Calculated properties

A Ta substitutional on Hf (Ta(Hf)) in hafnium zirconate in Pc (polar orthorhombic phase, Hf and Zr in alternate (001) planes, charge -2, spin 1/2, about C1 symmetry, nucleus: Hf with 7 O at 2.06 to 2.44 Å, 3.13 Å from the atom with the most spin) was studied in DD-PBE0 on HSE06 geometries (remark: hardly checked against measurements for such a metal; this charge is never the stable one; the isotropic part lacks core polarization), where its isotropic ¹⁷⁷Hf hyperfine coupling a equals 23.8 MHz and its axial ¹⁷⁷Hf hyperfine coupling b (A∥ = a + 2b) equals 3.93 MHz.
Within PBEsol on HSE06 geometries, the Ta-H pair (Ta(Hf)–Hᵢ) in orthorhombic hafnium(IV) oxide in Pca2₁ (charge -3, spin 1/2, about C1 symmetry, nucleus: Hf with 7 O at 2.04 to 2.27 Å, 3.47 Å from the atom with the most spin) (remark: hardly checked against measurements for such a metal; the electron may be partly the host's own; the isotropic part lacks core polarization) is found to have an isotropic ¹⁷⁷Hf hyperfine coupling a of 20.0 MHz and an axial ¹⁷⁷Hf hyperfine coupling b (A∥ = a + 2b) of 0.30 MHz.
F on O's site next to P on Si's site in HfSiO4 in I41/amd (charge -1, spin 1/2, about C1 symmetry, nucleus: Hf with 8 O at 2.04 to 2.29 Å, 3.46 Å from the atom with the most spin) was studied in DD-PBE0 on HSE06 geometries (remark: this charge is never the stable one; the isotropic part lacks core polarization), where its isotropic ¹⁷⁷Hf hyperfine coupling a equals -4.73 MHz and its axial ¹⁷⁷Hf hyperfine coupling b (A∥ = a + 2b) equals -0.19 MHz.
Within DFT-HSE06, the Hf-vacancy pair (Hf(Al)–V(Al)) in θ-aluminum(III) oxide (charge +1, spin 3/2, on the Al site with 4 O at a mean 1.77 Å and the Al site with 4 O at a mean 1.77 Å, about Cs symmetry, nucleus: Hf with 6 O at 1.98 to 2.16 Å, part of the defect, 3.41 Å from the atom with the most spin) (remark: the ground state is unsure; the isotropic part lacks core polarization) is found to have an isotropic ¹⁷⁷Hf hyperfine coupling a of -5.46 MHz and an axial ¹⁷⁷Hf hyperfine coupling b (A∥ = a + 2b) of 0.69 MHz.
Within PBEsol on HSE06 geometries, a Hf substitutional on Al (Hf(Al)) in 2H-aluminium nitride (charge 0, spin 1/2, about Cs symmetry, nucleus: Hf with 5 N at 2.02 to 2.94 Å, part of the defect and with the most spin) (remark: hardly checked against measurements for such a metal; the orbital term is left out, and may be large; the isotropic part lacks core polarization) is found to have an isotropic ¹⁷⁷Hf hyperfine coupling a of 113 MHz and an axial ¹⁷⁷Hf hyperfine coupling b (A∥ = a + 2b) of 20.9 MHz.
Within r2SCAN on HSE06 geometries, a Hf substitutional (Hf(C)) in diamond (carbon) (charge -1, spin 1/2, about D2d symmetry, nucleus: Hf with 12 C at 1.92 to 2.60 Å, part of the defect and with the most spin) (remark: hardly checked against measurements for such a metal; the orbital term is left out, and may be large; the isotropic part lacks core polarization) is found to have an isotropic ¹⁷⁷Hf hyperfine coupling a of -23.8 MHz and an axial ¹⁷⁷Hf hyperfine coupling b (A∥ = a + 2b) of -5.48 MHz.
The Al-Hf pair (Al(Si)–Hf(Si)) in α-quartz silicon(IV) oxide in P3₂21 (charge 0, spin 1/2, about C1 symmetry, nucleus: Hf with 4 O at 1.90 to 2.01 Å, part of the defect, 2.01 Å from the atom with the most spin) was studied in PBEsol on HSE06 geometries (remark: HSE06, which gave the structure, may spread the hole too far; the isotropic part lacks core polarization), where its isotropic ¹⁷⁷Hf hyperfine coupling a equals -17.9 MHz and its axial ¹⁷⁷Hf hyperfine coupling b (A∥ = a + 2b) equals 5.28 MHz.